Simulation summary

WZr3 [Pm-3n, cubic]
functional: r²SCAN
V/N: 21 Å3/atom

HgPb3Se3Te [R3m], at 4 GPa
functional: B1WC
V/N: 25 Å3/atom

BiPb2Sr [P4/mmm, tetragonal], +1.6% isotropic strain within the (110) plane
functional: vdW-DF-C09
V/N: 32 Å3/atom

BiSnInAu3 [R3, rhombohedral]
functional: HISS+SOC
V/N: 23 Å3/atom